When Nd2RhSi3 (P6/mmm) is calculated with DFT (r2SCAN), the optical reflectivity R at 450 nm is 42 %, the optical reflectivity R at 550 nm is 46 %, the optical reflectivity R at 633 nm is 49 % and the optical reflectivity R at 650 nm is 49 %.

We ran DFT (r2SCAN) on LaPd2In4 (Pnma) and found that its ρλ product along the least favorable axis is 46.7 ×10⁻¹⁶ Ω m².